[ωB97M-V//ωB97X-D3(BJ)] the gas-phase abstraction Zn(CH3)2 + H → Zn(CH2)(CH3) + H2: heat of reaction ΔH at 298 K = -11.9 kJ mol⁻¹, ΔG of reaction at 100 °C and 1 bar = -20.8 kJ mol⁻¹, ΔG of reaction at 200 °C and 1 bar = -23.4 kJ mol⁻¹, ΔG of reaction at 300 °C and 1 bar = -26.1 kJ mol⁻¹, ΔG of reaction at 400 °C and 1 bar = -28.9 kJ mol⁻¹
[PW6B95-D3(BJ)//ωB97X-D3(BJ)] gas-phase reaction HN(CH3)2 + cyclo[NHSiH2NHSiH2] → CH3N(CH3)SiH2NHSiH2NH2, second reactant: a molecular model of a silazane ring of two Si; surface modeled: silicon nitride (remark: not checked against measurements; a structure keeps a stray imaginary mode): heat of reaction ΔH at 298 K = -86.6 kJ mol⁻¹
[PBE0-D3(BJ)//ωB97X-D3(BJ)] gas-phase reaction Si(CH3)3(OCH3) + Si(OH)2(OSiH3)2 → Si(CH3)3(OSi(OH)(OSiH3)2) + CH3OH, second reactant: a molecular model of a geminal silanol; surface modeled: silica (remark: not checked against measurements): heat of reaction ΔH at 298 K = -26.4 kJ mol⁻¹
[PBE0-D3(BJ)] gas-phase reaction Sr(iPr-amd)2 + H2O → Sr(OH)(iPr-amd) + HiPr-amd, iPr-amd: N,N'-diisopropylacetamidinato (remark: not checked against measurements): heat of reaction at 298 K (ΔH, negative if exothermic) = 38.0 kJ mol⁻¹, ΔS_rxn at 298 K and 1 bar = 57 J/(mol K)
[ωB97M-V//ωB97X-D3(BJ)] homogeneous gas reaction in which WOCl4 and Al(CH3)3 swap ligands to yield WO(CH3)Cl3 and Al(CH3)2Cl (remark: not checked against measurements): heat of reaction ΔH at 298 K = -76.2 kJ mol⁻¹, ΔG of reaction at 100 °C and 1 bar = -81.5 kJ mol⁻¹, ΔG of reaction at 200 °C and 1 bar = -83.3 kJ mol⁻¹, ΔG of reaction at 300 °C and 1 bar = -85.1 kJ mol⁻¹, ΔG of reaction at 400 °C and 1 bar = -87.0 kJ mol⁻¹
[ωB97M-V//ωB97X-D3(BJ)] gas-phase reaction Si(OCH3)3(CH2CH2CH3) + SiH(NH2)3 → SiH(OCH3)2(CH2CH2CH3) + Si(NH2)3(OCH3), second reactant: a molecular model of a hydride on nitride; surface modeled: silicon nitride (remark: not checked against measurements): heat of reaction ΔH at 298 K = 1.9 kJ mol⁻¹, ΔG of reaction at 100 °C and 1 bar = -2.6 kJ mol⁻¹, ΔG of reaction at 200 °C and 1 bar = -3.9 kJ mol⁻¹, ΔG of reaction at 300 °C and 1 bar = -5.2 kJ mol⁻¹, ΔG of reaction at 400 °C and 1 bar = -6.5 kJ mol⁻¹
[ωB97M-V//ωB97X-D3(BJ)] gas-phase abstraction Rh(C2H4)2(acac) + CH3 → Rh(CH3C(O)CHC(CH2)O)(C2H4)2 + CH4, acac: acetylacetonate (remark: this method missed its lab check on transition metals' reaction enthalpies): heat of reaction ΔH at 298 K = -42.9 kJ mol⁻¹, ΔG of reaction at 100 °C and 1 bar = -40.6 kJ mol⁻¹, ΔG of reaction at 200 °C and 1 bar = -40.1 kJ mol⁻¹, ΔG of reaction at 300 °C and 1 bar = -39.6 kJ mol⁻¹, ΔG of reaction at 400 °C and 1 bar = -39.0 kJ mol⁻¹
[ωB97M-V//ωB97X-D3(BJ)] the gas-phase silylation Mo((CH3)3CN)2(N(CH3)2)2 + Si2H6 → Mo((CH3)3CN)2(N(CH3)2)(SiH3) + SiH3N(CH3)2 (remark: not checked against measurements): heat of reaction ΔH at 298 K = -30.3 kJ mol⁻¹, ΔG of reaction at 100 °C and 1 bar = -36.8 kJ mol⁻¹, ΔG of reaction at 200 °C and 1 bar = -38.9 kJ mol⁻¹, ΔG of reaction at 300 °C and 1 bar = -41.0 kJ mol⁻¹, ΔG of reaction at 400 °C and 1 bar = -43.1 kJ mol⁻¹
[PBE0-D3(BJ)] gas-phase reaction AlHMe2 + NH3 → AlHMe(NH2) + CH4 (remark: not checked against measurements): heat of reaction at 298 K (ΔH, negative if exothermic) = -97.2 kJ mol⁻¹, ΔS_rxn at 298 K and 1 bar = -17 J/(mol K)
[r2SCAN+rVV10//PBE0-D3(BJ)] gas-phase reaction Ti(CH3CH(CH3)O)4 → Ti(CH3CH(CH3)O)3(CH3CHO) + CH3 (remark: not checked against measurements): ΔH_rxn at 298 K = 311.1 kJ mol⁻¹
[CCSD(T)//ωB97X-D3(BJ)] gas-phase reaction between SiH2I2 and SiH2 yielding the insertion product SiH3SiHI2: heat of reaction ΔH at 298 K = -233.4 kJ mol⁻¹
[ωB97M-V//PBE0-D3(BJ)] gas-phase reaction WO2Br2 → WO2Br + Br (remark: not checked against measurements): ΔH_rxn at 298 K = 364.4 kJ mol⁻¹